Relaxed structures from a DFT study of the reaction O-SiHMe2* + H2O → O-SiMe2(OH)* + H2 (co-reactant's ligand exchange; following O-H* + SiH2Me2 → O-SiHMe2* + H2; the grafted Si is bonded to one O of the surface) on α-cristobalite SiO2(101) with 4.9 single silanols per nm²

They can include metastable forms, forms that only their symmetry keeps from distorting, and reference structures, such as a clean host or a free molecule. Many lattices were held, and may come from another functional. Learned potentials proposed many of the starting structures, and made any amorphous part.

A slab (2 C, 24 H, 65 O and 33 Si atoms), relaxed in r2SCAN+rVV10 with the first 40 atoms held:
124
Lattice="12.8567 0 0 -2.0524 12.6918 0 0 0 25" pbc="T T F"
H 7.08 2.814 6
H 3.353 5.987 6
H -0.375 9.16 6
H 8.755 12.333 6
H 1.73 0.184 6.474
H 10.859 3.357 6.474
H 7.132 6.53 6.474
H 3.405 9.703 6.474
O 5.86 1.102 7.332
O 2.133 4.275 7.332
O 11.262 7.448 7.332
O 7.535 10.621 7.332
Si 6.589 2.542 7.355
Si 2.862 5.715 7.355
Si -0.866 8.888 7.355
Si 8.264 12.061 7.355
Si 2.254 0.294 7.843
O 9.266 0.518 7.774
Si 11.383 3.467 7.843
O 5.539 3.691 7.774
Si 7.656 6.64 7.843
O 1.812 6.864 7.774
Si 3.929 9.813 7.843
O 10.942 10.037 7.774
O 0 2.816 7.898
O 9.129 5.989 7.898
O 5.402 9.162 7.898
O 1.675 12.335 7.898
Si 5.232 0.017 8.345
O 2.383 1.84 8.29
Si 1.505 3.19 8.345
O 11.512 5.013 8.29
Si 10.634 6.363 8.345
O 7.785 8.186 8.29
Si 6.907 9.536 8.345
O 4.058 11.358 8.29
O 7.806 2.577 8.414
O 4.078 5.75 8.414
O 0.351 8.923 8.414
O 9.48 12.096 8.414
Si 9.105 1.72 8.847
Si 10.775 11.238 8.848
O 10.411 2.671 8.867
Si 5.381 4.894 8.854
O 6.682 5.85 8.864
Si 1.65 8.065 8.854
O 2.954 9.02 8.866
O -0.774 12.19 8.869
O 5.241 0.626 9.843
O 1.538 3.801 9.84
O 10.682 7.014 9.817
O 6.938 10.182 9.822
O 8.889 1.147 10.338
O 10.526 10.662 10.335
O 5.219 4.326 10.357
O 1.456 7.491 10.353
O 9.296 5.28 11.201
O 5.501 8.494 11.216
Si 4.628 0.385 11.318
O 0.162 2.114 11.315
Si 0.926 3.543 11.308
Si 10.032 6.721 11.257
Si 6.288 9.909 11.268
O 1.773 11.671 11.327
O -0.112 4.733 11.65
O 8.976 7.887 11.612
O 5.269 11.105 11.636
O 3.622 1.6 11.677
Si 9.43 1.325 11.851
Si 5.735 4.541 11.88
Si 1.96 7.677 11.882
Si 11.063 10.797 11.853
O 10.894 0.657 11.997
O -0.321 10.153 11.959
O 7.209 3.921 12.103
O 3.437 7.059 12.078
O 9.587 2.88 12.261
O 5.845 6.106 12.266
O 2.062 9.232 12.306
O -1.66 12.346 12.313
O 5.819 0.397 12.411
Si 12.418 1.04 12.361
O 2.095 3.576 12.422
Si 8.76 4.266 12.355
O 11.198 6.752 12.379
Si 4.972 7.462 12.355
O 7.458 9.902 12.383
Si 1.181 10.59 12.379
O 8.407 0.562 12.834
Si 3.445 2.757 12.802
O 4.699 3.767 12.843
Si -0.347 5.889 12.761
O 0.934 6.872 12.843
Si 8.758 9.018 12.752
O 10.043 10.001 12.826
Si 5.097 12.243 12.777
O -0.279 1.742 13.827
O 8.988 4.972 13.808
O 5.113 8.166 13.817
O 1.244 11.23 13.851
H 9.895 4.938 14.148
O -0.719 5.22 14.2
H 6.003 8.206 14.194
O 8.422 8.312 14.178
O 3.341 2.133 14.296
H 8.73 7.407 14.308
H 4.634 10.677 14.314
O 4.969 11.58 14.253
H 2.74 1.393 14.436
H -0.215 4.444 14.468
H 12.261 1.253 14.592
H -0.156 8.601 14.747
H -1.38 9.859 14.965
H 5.88 0.134 15.385
H 4.823 1.243 15.368
C -0.442 9.462 15.362
Si 0.918 10.733 15.409
H 2.832 9.189 15.551
O 5.23 0.581 15.942
H 0.447 11.948 16.119
C 2.445 10.009 16.168
H 3.219 10.766 16.299
H -0.639 9.09 16.372
H 2.218 9.594 17.155

A slab (2 C, 24 H, 65 O and 33 Si atoms), relaxed in r2SCAN+rVV10 with the first 40 atoms held:
124
Lattice="12.8567 0 0 -2.0524 12.6918 0 0 0 25" pbc="T T F"
H 7.08 2.814 6
H 3.353 5.987 6
H -0.375 9.16 6
H 8.755 12.333 6
H 1.73 0.184 6.474
H 10.859 3.357 6.474
H 7.132 6.53 6.474
H 3.405 9.703 6.474
O 5.86 1.102 7.332
O 2.133 4.275 7.332
O 11.262 7.448 7.332
O 7.535 10.621 7.332
Si 6.589 2.542 7.355
Si 2.862 5.715 7.355
Si -0.866 8.888 7.355
Si 8.264 12.061 7.355
Si 2.254 0.294 7.843
O 9.266 0.518 7.774
Si 11.383 3.467 7.843
O 5.539 3.691 7.774
Si 7.656 6.64 7.843
O 1.812 6.864 7.774
Si 3.929 9.813 7.843
O 10.942 10.037 7.774
O 0 2.816 7.898
O 9.129 5.989 7.898
O 5.402 9.162 7.898
O 1.675 12.335 7.898
Si 5.232 0.017 8.345
O 2.383 1.84 8.29
Si 1.505 3.19 8.345
O 11.512 5.013 8.29
Si 10.634 6.363 8.345
O 7.785 8.186 8.29
Si 6.907 9.536 8.345
O 4.058 11.358 8.29
O 7.806 2.577 8.414
O 4.078 5.75 8.414
O 0.351 8.923 8.414
O 9.48 12.096 8.414
Si 10.772 11.236 8.847
Si 9.109 1.72 8.851
O 10.409 2.677 8.866
Si 5.379 4.893 8.854
O 6.681 5.849 8.865
Si 1.651 8.065 8.855
O 2.954 9.022 8.866
O -0.773 12.184 8.87
O 5.24 0.628 9.841
O 1.536 3.824 9.83
O 10.678 7.014 9.816
O 6.93 10.183 9.824
O 10.49 10.648 10.322
O 8.937 1.146 10.351
O 5.205 4.323 10.356
O 1.47 7.491 10.356
O 9.249 5.303 11.194
O 5.499 8.501 11.23
Si 4.616 0.397 11.312
O 0.166 2.102 11.251
Si 0.902 3.545 11.285
Si 10.013 6.729 11.251
Si 6.289 9.915 11.274
O 1.782 11.672 11.335
O -0.146 4.726 11.639
O 8.969 7.909 11.597
O 3.614 1.61 11.67
O 5.274 11.111 11.658
Si 11.058 10.793 11.827
Si 9.456 1.351 11.874
Si 5.704 4.529 11.886
Si 1.951 7.681 11.893
O -0.331 10.129 11.877
O 10.923 0.723 12.097
O 7.179 3.916 12.115
O 3.432 7.083 12.123
O -1.633 12.344 12.247
O 9.568 2.913 12.265
O 5.821 6.096 12.27
O 2.046 9.238 12.315
O 5.814 0.434 12.403
Si 12.478 1.053 12.37
O 2.062 3.59 12.411
Si 8.728 4.287 12.353
O 11.174 6.748 12.376
Si 4.976 7.467 12.371
O 7.461 9.921 12.39
Si 1.146 10.581 12.353
Si 8.764 9.032 12.747
O 8.41 0.574 12.829
Si 3.394 2.752 12.805
O 4.667 3.751 12.847
Si -0.369 5.883 12.753
O 0.915 6.863 12.832
O 10.056 10.005 12.829
Si 5.087 12.276 12.764
O -0.167 1.699 13.848
O 8.956 5.004 13.802
O 5.187 8.168 13.832
O 1.081 11.198 13.824
H 9.861 4.95 14.146
H 0.748 1.743 14.162
O -0.747 5.227 14.195
H 6.092 8.13 14.176
O 8.413 8.305 14.162
O 4.828 11.639 14.245
O 3.065 2.113 14.253
H 8.722 7.396 14.271
H 5.019 10.702 14.37
H -0.227 4.477 14.505
H 3.69 1.481 14.676
H 3.369 12.579 15.14
O 4.519 0.094 15.439
H 3.073 9.599 15.425
Si 1.456 11.473 15.395
H 1.568 0.211 15.859
H 1.425 3.452 15.862
C 2.27 9.955 16.077
H 1.541 9.141 16.158
H -0.854 11.208 16.188
H 0.792 3.48 16.259
C -0.082 11.977 16.279
H 2.687 10.13 17.073
H 0.106 12.147 17.342

A slab (2 C, 24 H, 65 O and 33 Si atoms), relaxed in r2SCAN+rVV10 with the first 40 atoms held:
124
Lattice="12.8567 0 0 -2.0524 12.6918 0 0 0 25" pbc="T T F"
H 7.08 2.814 6
H 3.353 5.987 6
H -0.375 9.16 6
H 8.755 12.333 6
H 1.73 0.184 6.474
H 10.859 3.357 6.474
H 7.132 6.53 6.474
H 3.405 9.703 6.474
O 5.86 1.102 7.332
O 2.133 4.275 7.332
O 11.262 7.448 7.332
O 7.535 10.621 7.332
Si 6.589 2.542 7.355
Si 2.862 5.715 7.355
Si -0.866 8.888 7.355
Si 8.264 12.061 7.355
Si 2.254 0.294 7.843
O 9.266 0.518 7.774
Si 11.383 3.467 7.843
O 5.539 3.691 7.774
Si 7.656 6.64 7.843
O 1.812 6.864 7.774
Si 3.929 9.813 7.843
O 10.942 10.037 7.774
O 0 2.816 7.898
O 9.129 5.989 7.898
O 5.402 9.162 7.898
O 1.675 12.335 7.898
Si 5.232 0.017 8.345
O 2.383 1.84 8.29
Si 1.505 3.19 8.345
O 11.512 5.013 8.29
Si 10.634 6.363 8.345
O 7.785 8.186 8.29
Si 6.907 9.536 8.345
O 4.058 11.358 8.29
O 7.806 2.577 8.414
O 4.078 5.75 8.414
O 0.351 8.923 8.414
O 9.48 12.096 8.414
Si 10.776 11.238 8.848
Si 9.108 1.72 8.854
O 10.409 2.676 8.865
Si 5.379 4.894 8.855
O 6.681 5.849 8.865
Si 1.65 8.065 8.853
O 2.954 9.021 8.867
O -0.772 12.186 8.869
O 5.226 0.624 9.841
O 1.538 3.837 9.82
O 10.677 7.013 9.818
O 6.927 10.185 9.823
O 1.455 7.485 10.349
O 10.521 10.664 10.336
O 8.94 1.152 10.359
O 5.2 4.331 10.36
O 0.155 2.113 11.228
O 9.231 5.321 11.206
O 5.478 8.513 11.225
Si 4.608 0.422 11.319
Si 0.887 3.56 11.264
Si 10.007 6.742 11.254
Si 6.274 9.924 11.27
O 1.775 11.697 11.388
O 3.611 1.646 11.65
O -0.175 4.733 11.598
O 8.975 7.935 11.592
O 5.26 11.124 11.643
Si 9.442 1.364 11.888
Si 5.686 4.547 11.893
Si 1.935 7.673 11.884
Si 11.056 10.825 11.852
O -0.333 10.171 11.972
O 10.917 0.759 12.128
O 7.16 3.934 12.133
O 3.417 7.076 12.107
O 9.542 2.928 12.278
O 5.811 6.114 12.273
O 2.033 9.229 12.301
O -1.647 12.376 12.278
O 5.824 0.472 12.387
Si 12.474 1.092 12.375
O 2.042 3.621 12.389
Si 8.708 4.306 12.364
O 11.165 6.755 12.384
Si 4.954 7.479 12.365
O 7.442 9.925 12.39
Si 1.169 10.594 12.407
Si -0.383 5.868 12.737
Si 8.753 9.049 12.747
O 8.405 0.572 12.842
Si 3.366 2.777 12.794
O 0.903 6.846 12.821
O 10.032 10.04 12.835
Si 5.073 12.282 12.76
O 4.642 3.777 12.853
O -0.137 1.782 13.832
O 8.939 5.026 13.813
O 5.138 8.192 13.823
O 1.232 11.18 13.903
H 9.847 4.983 14.15
H 0.773 1.744 14.168
O 3.014 2.12 14.224
O -0.745 5.158 14.16
H 6.037 8.179 14.18
O 8.422 8.313 14.162
O 4.804 11.627 14.23
H -0.371 4.283 14.32
H 8.707 7.395 14.253
H 4.791 10.664 14.29
H 3.696 1.558 14.669
H -1.078 9.145 14.65
H 0.459 8.314 14.944
H 3.315 12.655 15.048
C -0.205 9.104 15.308
H -1.349 12.17 15.334
Si 0.66 10.746 15.406
O 4.86 0.661 15.498
H 5.521 1.188 15.959
C -0.487 12.074 16.003
H 2.072 0.348 16.059
H -0.553 8.809 16.303
H 1.851 10.632 16.285
H -0.867 11.833 17

A slab (2 C, 24 H, 65 O and 33 Si atoms), relaxed in r2SCAN+rVV10 with the first 40 atoms held:
124
Lattice="12.8567 0 0 -2.0524 12.6918 0 0 0 25" pbc="T T F"
H 7.08 2.814 6
H 3.353 5.987 6
H -0.375 9.16 6
H 8.755 12.333 6
H 1.73 0.184 6.474
H 10.859 3.357 6.474
H 7.132 6.53 6.474
H 3.405 9.703 6.474
O 5.86 1.102 7.332
O 2.133 4.275 7.332
O 11.262 7.448 7.332
O 7.535 10.621 7.332
Si 6.589 2.542 7.355
Si 2.862 5.715 7.355
Si -0.866 8.888 7.355
Si 8.264 12.061 7.355
Si 2.254 0.294 7.843
O 9.266 0.518 7.774
Si 11.383 3.467 7.843
O 5.539 3.691 7.774
Si 7.656 6.64 7.843
O 1.812 6.864 7.774
Si 3.929 9.813 7.843
O 10.942 10.037 7.774
O 0 2.816 7.898
O 9.129 5.989 7.898
O 5.402 9.162 7.898
O 1.675 12.335 7.898
Si 5.232 0.017 8.345
O 2.383 1.84 8.29
Si 1.505 3.19 8.345
O 11.512 5.013 8.29
Si 10.634 6.363 8.345
O 7.785 8.186 8.29
Si 6.907 9.536 8.345
O 4.058 11.358 8.29
O 7.806 2.577 8.414
O 4.078 5.75 8.414
O 0.351 8.923 8.414
O 9.48 12.096 8.414
Si 10.776 11.239 8.848
Si 9.11 1.72 8.854
O 10.409 2.677 8.864
Si 5.379 4.893 8.855
O 6.681 5.85 8.864
Si 1.651 8.065 8.852
O 2.952 9.023 8.868
O -0.77 12.185 8.869
O 1.545 3.853 9.81
O 10.68 7.018 9.816
O 6.934 10.186 9.822
O 5.198 0.593 9.858
O 1.458 7.476 10.345
O 10.521 10.668 10.335
O 8.951 1.152 10.359
O 5.203 4.328 10.359
O 0.211 2.104 11.224
O 9.238 5.325 11.201
O 5.467 8.527 11.218
Si 0.908 3.566 11.257
Si 10.015 6.744 11.253
Si 6.276 9.93 11.267
Si 4.631 0.436 11.364
O 1.786 11.722 11.531
O -0.18 4.716 11.593
O 8.986 7.935 11.601
O 5.273 11.14 11.634
O 3.641 1.662 11.703
Si 11.061 10.826 11.849
Si 9.475 1.37 11.88
Si 5.704 4.555 11.886
Si 1.945 7.65 11.878
O -0.333 10.155 11.953
O 10.955 0.773 12.105
O 7.174 3.931 12.12
O 3.43 7.06 12.099
O 5.841 6.126 12.246
O 9.565 2.934 12.268
O 2.034 9.206 12.304
O -1.617 12.372 12.28
O 5.877 0.499 12.394
Si 12.511 1.094 12.372
O 2.07 3.667 12.368
Si 8.721 4.305 12.358
O 11.179 6.749 12.379
Si 4.965 7.477 12.353
O 7.439 9.919 12.391
Si 1.154 10.555 12.449
Si -0.378 5.85 12.732
Si 8.756 9.054 12.75
O 8.456 0.569 12.842
Si 3.379 2.822 12.818
O 0.915 6.822 12.816
O 10.027 10.054 12.829
Si 5.116 12.291 12.764
O 4.661 3.812 12.867
O -0.107 1.792 13.824
O 8.947 5.024 13.807
O 5.146 8.178 13.816
O 1.145 11.012 14.005
H 0.806 1.786 14.156
H 9.848 4.963 14.16
O -0.742 5.15 14.158
H 6.037 8.138 14.191
O 8.43 8.328 14.17
O 4.864 11.631 14.23
O 2.984 2.218 14.257
H -0.358 4.283 14.336
H 8.742 7.421 14.28
H -0.457 8.387 14.298
H 4.915 10.671 14.304
H 3.637 1.635 14.728
H 2.14 12.375 14.773
H 11.296 9.555 15.034
H 5.511 0.288 15.232
H 2.708 8.626 15.243
C -0.616 9.023 15.173
O 4.556 0.396 15.327
Si 0.796 10.194 15.436
H -0.72 8.369 16.045
C 2.348 9.341 15.989
H 3.143 10.069 16.176
H 0.413 11.257 16.392
H 2.175 8.794 16.921

A slab (2 C, 24 H, 65 O and 33 Si atoms), relaxed in r2SCAN+rVV10 with the first 40 atoms held:
124
Lattice="12.8567 0 0 -2.0524 12.6918 0 0 0 25" pbc="T T F"
H 7.08 2.814 6
H 3.353 5.987 6
H -0.375 9.16 6
H 8.755 12.333 6
H 1.73 0.184 6.474
H 10.859 3.357 6.474
H 7.132 6.53 6.474
H 3.405 9.703 6.474
O 5.86 1.102 7.332
O 2.133 4.275 7.332
O 11.262 7.448 7.332
O 7.535 10.621 7.332
Si 6.589 2.542 7.355
Si 2.862 5.715 7.355
Si -0.866 8.888 7.355
Si 8.264 12.061 7.355
Si 2.254 0.294 7.843
O 9.266 0.518 7.774
Si 11.383 3.467 7.843
O 5.539 3.691 7.774
Si 7.656 6.64 7.843
O 1.812 6.864 7.774
Si 3.929 9.813 7.843
O 10.942 10.037 7.774
O 0 2.816 7.898
O 9.129 5.989 7.898
O 5.402 9.162 7.898
O 1.675 12.335 7.898
Si 5.232 0.017 8.345
O 2.383 1.84 8.29
Si 1.505 3.19 8.345
O 11.512 5.013 8.29
Si 10.634 6.363 8.345
O 7.785 8.186 8.29
Si 6.907 9.536 8.345
O 4.058 11.358 8.29
O 7.806 2.577 8.414
O 4.078 5.75 8.414
O 0.351 8.923 8.414
O 9.48 12.096 8.414
Si 10.775 11.238 8.848
Si 9.109 1.72 8.854
O 10.409 2.677 8.865
Si 5.379 4.893 8.855
O 6.681 5.85 8.864
Si 1.65 8.065 8.851
O 2.953 9.022 8.868
O -0.772 12.186 8.869
O 5.226 0.615 9.845
O 1.541 3.837 9.82
O 10.676 7.016 9.817
O 6.922 10.187 9.823
O 1.454 7.476 10.344
O 10.522 10.658 10.333
O 8.946 1.152 10.359
O 5.201 4.33 10.358
O 0.155 2.12 11.232
O 9.228 5.328 11.203
O 5.464 8.526 11.227
Si 4.609 0.434 11.326
Si 0.892 3.563 11.267
Si 10.006 6.747 11.253
Si 6.267 9.933 11.271
O 1.762 11.716 11.415
O 3.618 1.665 11.644
O -0.166 4.743 11.599
O 8.976 7.941 11.593
O 5.258 11.137 11.648
Si 11.056 10.825 11.849
Si 9.45 1.371 11.887
Si 5.691 4.55 11.889
Si 1.937 7.668 11.876
O -0.335 10.163 11.969
O 10.922 0.762 12.131
O 7.164 3.934 12.125
O 3.416 7.066 12.106
O 9.551 2.936 12.269
O 5.82 6.121 12.257
O 2.043 9.228 12.279
O -1.638 12.378 12.262
O 5.822 0.483 12.397
Si 12.481 1.092 12.377
O 2.043 3.624 12.396
Si 8.71 4.31 12.361
O 11.166 6.759 12.383
Si 4.953 7.478 12.359
O 7.435 9.927 12.39
Si 1.166 10.584 12.403
Si -0.382 5.875 12.737
Si 8.75 9.056 12.747
O 8.409 0.586 12.84
Si 3.373 2.787 12.8
O 0.898 6.864 12.827
O 10.026 10.051 12.833
Si 5.078 12.299 12.764
O 4.643 3.793 12.854
O -0.123 1.771 13.836
O 8.938 5.029 13.81
O 5.129 8.181 13.823
O 1.223 11.113 13.923
H 0.793 1.745 14.157
O 3.029 2.118 14.223
H 9.84 4.97 14.159
O -0.74 5.175 14.165
H 6.026 8.172 14.185
O 8.421 8.325 14.164
O 4.819 11.645 14.237
H -0.34 4.316 14.349
H 8.72 7.412 14.266
H 4.783 10.682 14.283
H 3.727 1.595 14.695
H -0.219 8.409 14.713
H -1.36 9.725 15.027
H 5.457 0.111 15.126
H 2.909 8.886 15.258
C -0.439 9.252 15.377
Si 0.985 10.436 15.416
O 4.865 0.724 15.593
C 2.552 9.62 15.989
H 4.338 0.164 16.176
H 3.354 10.345 16.158
H 0.677 11.583 16.319
H -0.626 8.846 16.376
H 2.385 9.092 16.933

A slab (2 C, 24 H, 65 O and 33 Si atoms), relaxed in r2SCAN+rVV10 with the first 40 atoms held:
124
Lattice="12.8567 0 0 -2.0524 12.6918 0 0 0 25" pbc="T T F"
H 7.08 2.814 6
H 3.353 5.987 6
H -0.375 9.16 6
H 8.755 12.333 6
H 1.73 0.184 6.474
H 10.859 3.357 6.474
H 7.132 6.53 6.474
H 3.405 9.703 6.474
O 5.86 1.102 7.332
O 2.133 4.275 7.332
O 11.262 7.448 7.332
O 7.535 10.621 7.332
Si 6.589 2.542 7.355
Si 2.862 5.715 7.355
Si -0.866 8.888 7.355
Si 8.264 12.061 7.355
Si 2.254 0.294 7.843
O 9.266 0.518 7.774
Si 11.383 3.467 7.843
O 5.539 3.691 7.774
Si 7.656 6.64 7.843
O 1.812 6.864 7.774
Si 3.929 9.813 7.843
O 10.942 10.037 7.774
O 0 2.816 7.898
O 9.129 5.989 7.898
O 5.402 9.162 7.898
O 1.675 12.335 7.898
Si 5.232 0.017 8.345
O 2.383 1.84 8.29
Si 1.505 3.19 8.345
O 11.512 5.013 8.29
Si 10.634 6.363 8.345
O 7.785 8.186 8.29
Si 6.907 9.536 8.345
O 4.058 11.358 8.29
O 7.806 2.577 8.414
O 4.078 5.75 8.414
O 0.351 8.923 8.414
O 9.48 12.096 8.414
Si 10.776 11.238 8.848
Si 9.109 1.72 8.853
O 10.409 2.678 8.865
Si 5.379 4.893 8.856
O 6.681 5.85 8.865
Si 1.651 8.066 8.853
O 2.954 9.021 8.868
O -0.772 12.188 8.869
O 5.227 0.627 9.839
O 1.539 3.837 9.82
O 10.673 7.012 9.819
O 6.923 10.185 9.823
O 10.527 10.657 10.332
O 8.947 1.144 10.356
O 5.201 4.33 10.361
O 1.455 7.488 10.35
O 0.148 2.127 11.237
O 9.22 5.332 11.213
O 5.477 8.514 11.23
Si 4.607 0.428 11.316
Si 0.889 3.568 11.267
Si 10.003 6.749 11.256
Si 6.27 9.926 11.271
O 1.771 11.705 11.383
O 3.61 1.65 11.648
O -0.163 4.751 11.6
O 8.977 7.947 11.598
O 5.253 11.125 11.645
Si 11.063 10.829 11.847
Si 9.452 1.365 11.882
Si 5.685 4.543 11.895
Si 1.936 7.681 11.884
O -0.329 10.169 11.975
O 10.923 0.758 12.136
O 7.16 3.93 12.138
O 3.414 7.075 12.11
O 9.548 2.931 12.258
O 5.807 6.111 12.274
O 2.042 9.238 12.297
O -1.633 12.383 12.255
O 5.824 0.476 12.383
Si 12.481 1.093 12.38
O 2.046 3.626 12.392
Si 8.708 4.304 12.365
O 11.162 6.759 12.386
Si 4.952 7.476 12.368
O 7.438 9.935 12.39
Si 1.172 10.6 12.404
Si -0.382 5.882 12.739
Si 8.753 9.066 12.748
O 8.409 0.58 12.835
Si 3.365 2.775 12.799
O 0.897 6.869 12.829
O 10.029 10.058 12.83
Si 5.078 12.292 12.753
O 4.643 3.773 12.858
O -0.121 1.759 13.843
O 8.944 5.003 13.822
O 5.128 8.184 13.829
O 1.244 11.184 13.901
H 0.793 1.722 14.17
O 3.007 2.113 14.225
H 9.855 4.961 14.152
O -0.743 5.178 14.165
H 6.029 8.19 14.183
O 8.415 8.346 14.169
O 4.825 11.653 14.235
H 8.756 7.452 14.303
H 4.745 10.693 14.297
H -0.324 4.331 14.359
H 3.683 1.549 14.675
H -0.042 8.431 14.741
H -1.323 9.647 14.882
H 5.478 0.056 15.017
C -0.393 9.285 15.329
Si 0.904 10.612 15.427
O 4.91 0.69 15.489
H 2.902 9.164 15.523
H 5.519 1.254 15.976
C 2.468 9.935 16.17
H 0.397 11.768 16.201
H -0.628 8.918 16.334
H 3.213 10.717 16.331
H 2.26 9.471 17.139

A slab (2 C, 22 H, 64 O and 33 Si atoms), relaxed in r2SCAN+rVV10 with the first 40 atoms held:
121
Lattice="12.8567 0 0 -2.0524 12.6918 0 0 0 25" pbc="T T F"
H 7.08 2.814 6
H 3.353 5.987 6
H -0.375 9.16 6
H 8.755 12.333 6
H 1.73 0.184 6.474
H 10.859 3.357 6.474
H 7.132 6.53 6.474
H 3.405 9.703 6.474
O 5.86 1.102 7.332
O 2.133 4.275 7.332
O 11.262 7.448 7.332
O 7.535 10.621 7.332
Si 6.589 2.542 7.355
Si 2.862 5.715 7.355
Si -0.866 8.888 7.355
Si 8.264 12.061 7.355
Si 2.254 0.294 7.843
O 9.266 0.518 7.774
Si 11.383 3.467 7.843
O 5.539 3.691 7.774
Si 7.656 6.64 7.843
O 1.812 6.864 7.774
Si 3.929 9.813 7.843
O 10.942 10.037 7.774
O 0 2.816 7.898
O 9.129 5.989 7.898
O 5.402 9.162 7.898
O 1.675 12.335 7.898
Si 5.232 0.017 8.345
O 2.383 1.84 8.29
Si 1.505 3.19 8.345
O 11.512 5.013 8.29
Si 10.634 6.363 8.345
O 7.785 8.186 8.29
Si 6.907 9.536 8.345
O 4.058 11.358 8.29
O 7.806 2.577 8.414
O 4.078 5.75 8.414
O 0.351 8.923 8.414
O 9.48 12.096 8.414
Si 9.103 1.72 8.847
Si 10.774 11.239 8.849
O 10.411 2.669 8.867
Si 5.381 4.894 8.853
O 6.682 5.851 8.865
Si 1.651 8.067 8.854
O 2.955 9.02 8.868
O -0.773 12.187 8.87
O 5.248 0.624 9.844
O 1.542 3.796 9.841
O 10.686 7.01 9.82
O 6.947 10.18 9.821
O 8.876 1.147 10.337
O 10.518 10.67 10.339
O 5.21 4.328 10.356
O 1.456 7.502 10.358
O 9.292 5.271 11.196
O 5.497 8.495 11.208
Si 4.635 0.378 11.319
O 0.164 2.105 11.311
Si 0.934 3.532 11.31
Si 10.032 6.71 11.257
Si 6.288 9.908 11.263
O 1.77 11.666 11.309
O -0.107 4.724 11.647
O 8.976 7.877 11.611
O 5.273 11.107 11.619
O 3.629 1.59 11.68
Si 9.414 1.319 11.851
Si 5.718 4.54 11.882
Si 1.95 7.684 11.89
Si 11.047 10.801 11.858
O 10.881 0.653 11.98
O -0.334 10.16 11.958
O 7.194 3.924 12.102
O 3.43 7.078 12.094
O 9.57 2.874 12.269
O 5.833 6.106 12.268
O 2.041 9.237 12.329
O -1.682 12.346 12.335
O 5.813 0.37 12.424
Si 12.4 1.044 12.359
O 2.101 3.567 12.424
Si 8.747 4.262 12.351
O 11.194 6.735 12.383
Si 4.971 7.468 12.353
O 7.455 9.892 12.383
Si 1.168 10.6 12.366
O 8.396 0.555 12.837
Si 3.444 2.736 12.817
O 4.681 3.774 12.844
Si -0.347 5.873 12.761
O 0.924 6.87 12.844
Si 8.754 9.006 12.751
O 10.039 9.99 12.834
Si 5.094 12.22 12.79
O 12.529 1.769 13.817
O 8.974 4.979 13.801
O 5.137 8.181 13.812
O 1.217 11.268 13.833
H 9.881 4.94 14.142
O -0.709 5.192 14.198
H 6.035 8.192 14.175
O 8.417 8.291 14.174
O 4.982 11.51 14.238
O 3.321 2.103 14.298
H 8.7 7.372 14.276
H 4.792 10.565 14.252
H 3.025 1.191 14.376
H -0.251 4.371 14.413
H 12.26 1.266 14.59
H 0.054 8.541 14.887
H -1.273 9.71 14.956
C -0.327 9.42 15.42
Si 0.928 10.788 15.398
H 2.942 9.402 15.66
H 0.388 12.004 16.067
C 2.521 10.267 16.185
H 3.258 11.073 16.161
H -0.537 9.112 16.449
H 2.363 9.976 17.228
